Computed values

crystal, space group, case, theory, result
CoNiRu, "P3m1, trigonal", -, MACE-MPA-0 (machine-learned potential), shear modulus (Hill average) 124.5 GPa; Young's modulus (Hill average) 315.9 GPa; elastic constant C11 435.1 GPa; elastic constant C12 163.2 GPa; elastic constant C13 117.4 GPa; elastic constant C33 394.6 GPa
Cu2ZnSiSe4, I-4, -, PET-OMat-S (machine-learned potential), shear modulus (Hill average) 29.24 GPa; Young's modulus (Hill average) 75.92 GPa; elastic constant C11 87.43 GPa; elastic constant C12 49.17 GPa; elastic constant C13 51.04 GPa; elastic constant C33 86.75 GPa
GeIr2Si2, "I4/mmm, tetragonal", -, MACE-MPA-0 (machine-learned potential), shear modulus (Hill average) 49.60 GPa; Young's modulus (Hill average) 135.3 GPa; elastic constant C11 225.1 GPa; elastic constant C12 139.1 GPa; elastic constant C13 119.9 GPa; elastic constant C33 287.6 GPa
CsPbI3, Pm-3m, on the lattice of CsPbBr3, PBE+D3(BJ), shear modulus (Hill average) 13.10 GPa; Young's modulus (Hill average) 35.35 GPa; elastic constant C11 92.44 GPa; elastic constant C12 12.26 GPa; elastic constant C44 4.74 GPa